Computed values

K2Cd2SeS2 (space group C2/m, no. 12) by r2SCAN+rVV10 => average electron effective mass 0.27 m₀
Rb2KWCl8 (space group P-1, no. 2) by r2SCAN+U+rVV10 => average electron effective mass 4.80 m₀
TlMnCr2O8 (space group C2/m, no. 12) by r2SCAN+U => average electron effective mass 9.60 m₀
Cs3Br2F (space group Cmcm, no. 63) by r2SCAN+rVV10 => average electron effective mass 0.46 m₀
Ba2IrNbO6 (space group Fm-3m, no. 225) by r²SCAN => average electron effective mass 0.42 m₀
LuBiTe3 (space group R3m, no. 160) by r2SCAN+rVV10 => average electron effective mass 0.68 m₀
CaB5O7F3 (space group Cmc21) by r²SCAN => average electron effective mass 0.64 m₀
Cs2Gd2SeS3 (space group P3m1, no. 156) by r2SCAN+rVV10 => average electron effective mass 0.57 m₀
Bi3BS6 (space group Cmc21) by r²SCAN => average electron effective mass 0.37 m₀
Tl3La2AcS6 (space group C2/m, no. 12) by r2SCAN+rVV10 => average electron effective mass 1.50 m₀
CuHP2O6 (space group C2/c, no. 15) by r2SCAN+rVV10 => average electron effective mass 0.82 m₀
Cs2Hg2UTe4 (space group P2/m) by r2SCAN+rVV10 => average electron effective mass 5.10 m₀
KAlH4P4O14 (space group P-1) by r2SCAN+rVV10 => average electron effective mass 0.53 m₀
Na2Cu2US4 (space group C2/m, no. 12) by r²SCAN => average electron effective mass 10.00 m₀
MgZnMoO4 (space group Imma) by r2SCAN+U => average electron effective mass 5.10 m₀
CsPOS2 (space group Immm, no. 71) by r2SCAN+rVV10 => average electron effective mass 1.00 m₀
SrPtS3 (space group Pnma, no. 62) by r²SCAN => average electron effective mass 0.99 m₀
Li2SrVCl6 (space group R3, no. 146) by r2SCAN+U => average electron effective mass 10.00 m₀
RbTl2InCl4 (space group P2/m, no. 10) by r2SCAN+rVV10 => average electron effective mass 0.41 m₀
Tl3LaTb2Te6 (space group C2/m) by r2SCAN+rVV10 => average electron effective mass 0.68 m₀
aluminogermanate sodalite Na4Al3Ge3O12I by r²SCAN => average electron effective mass 0.45 m₀
Ba2Cu3F10 (space group C2/m, no. 12) by r²SCAN => average electron effective mass 48.00 m₀
Na6CdO4 (space group P42/nmc, no. 137) by r²SCAN => average electron effective mass 0.36 m₀
Cs2PtI2Br4 (space group I4/mmm, no. 139) by r2SCAN+rVV10 => average electron effective mass 0.43 m₀